{"compound": "Sc3WO7", "space_group": "C2221", "system": "(001) surface, ending in half a plane of Sc2O3 over 2 O, from the bulk band edges", "method": "HSE", "VBM depth below vacuum [eV]": 4.47}
{"compound": "Cu2MgSiTe3S", "space_group": "Cm", "system": "(001) surface, ending in half a plane of Cu over 2 Te, from the bulk band edges", "method": "r2SCAN+rVV10", "VBM depth below vacuum [eV]": 4.72}